Computed values

Compound & Space group & Method & Heat of formation [eV/atom] & experiment \\
\hline
BONH2 & Pna21 & r²SCAN & -1.23 & - \\
BaSO4 & Pnma & r²SCAN & -2.45 & formation enthalpy -1465 kJ/mol, or -2.531 eV/atom (barite, 298 K) \\